First-principles data

Mg5Y (R32), (10-10) surface, 4.8 Å film by HSE06 (remark: doubtful: it includes the strain energy of another functional's geometry) → surface formation energy 0.7 J/m²
tetragonal Zr$_{2}$NbSi$_{2}$(101) surface (P4/mbm), film thickness 11.4 Å by PET-OMAD-S (machine-learned potential) → surface formation energy 2.5 J/m²
SrCu4Sn2 (I4/mcm), (101) surface, 11.2 Å film by PET-OMAD-S (machine-learned potential) → surface formation energy 1.0 J/m²
tetragonal NiAgAl$_{2}$(110) surface (P4/mmm), film thickness 8.2 Å by r²SCAN → surface formation energy 1.3 J/m²
tetragonal Zr$_{2}$TaFe(110) surface (P4mm), film thickness 4.4 Å by r²SCAN → surface formation energy 1.8 J/m²
tetragonal Ga$_{5}$As$_{4}$Sb(100) surface (I$\bar{4}$m2), film thickness 4.1 Å by PBEsol → surface formation energy 0.5 J/m²
BaSr2Zn (P4/mmm), (110) surface, 11.2 Å film by MACE-MPA-0 (machine-learned potential) → surface formation energy 0.3 J/m²
tetragonal Zr$_{4}$FeCu$_{3}$(110) surface (P4/mmm), film thickness 6.8 Å by PET-OMat-S (machine-learned potential) → surface formation energy 1.5 J/m²
orthorhombic U$_{2}$CrN$_{3}$(010) surface (Immm), film thickness 7.4 Å by LDA (remark: doubtful) → surface formation energy 2.7 J/m²
orthorhombic Mn$_{5}$Co$_{6}$Si(001) surface (Immm), film thickness 17.8 Å by HSE06 (remark: doubtful: it includes the strain energy of another functional's geometry) → surface formation energy 1.9 J/m²
monoclinic Li$_{2}$NiO$_{3}$(010) surface (C2/m), film thickness 8.4 Å by r²SCAN (remark: doubtful: it includes the strain energy of another functional's geometry) → surface formation energy 2.5 J/m²
Nb2V3Mo2 (R-3m), (10-11) surface, 3.7 Å film by PBEsol → surface formation energy 2.9 J/m²
SrPd2Au4 (I4/mmm), (100) surface, 10.4 Å film by r²SCAN+SOC (remark: doubtful: it includes the strain energy of another functional's geometry) → surface formation energy 1.1 J/m²
tetragonal SrRhGa(101) surface (P4/nmm), film thickness 7.5 Å by PBEsol → surface formation energy 1.0 J/m²
monoclinic NiAu$_{2}$(001) surface (C2/m), film thickness 6.7 Å by HSE06 (remark: doubtful: it includes the strain energy of another functional's geometry) → surface formation energy 0.9 J/m²
monoclinic YSc$_{5}$S$_{6}$(010) surface (C2/m), film thickness 5.5 Å by r²SCAN → surface formation energy 1.1 J/m²
tetragonal Mo$_{3}$Cr$_{4}$(110) surface (I4/mmm), film thickness 6.3 Å by PET-OMat-S (machine-learned potential) → surface formation energy 2.8 J/m²
GaAlNAs (P2221), (110) surface, 3.6 Å film by r²SCAN → surface formation energy 0.2 J/m²
trigonal MnFe(10$\bar{1}$0) surface (P$\bar{3}$m1), film thickness 4.2 Å by PBEsol+SOC (remark: doubtful) → surface formation energy 3.2 J/m²
tetragonal Zr$_{3}$Au$_{2}$In(101) surface (P4/mmm), film thickness 12.0 Å by r²SCAN → surface formation energy 1.7 J/m²
LaYGa2 (P4/mmm), (110) surface, 20.5 Å film by PBEsol → surface formation energy 1.1 J/m²
Rh2O3 (Pbcn), (100) surface, 10.8 Å film by rev-vdW-DF2 (remark: doubtful: it includes the strain energy of another functional's geometry) → surface formation energy 1.8 J/m²
tetragonal ZrAg$_{5}$(110) surface (P4/mmm), film thickness 8.3 Å by r²SCAN → surface formation energy 1.2 J/m²
BaRhPtIn2 (P4/nmm), (100) surface, 4.6 Å film by PBEsol → surface formation energy 0.8 J/m²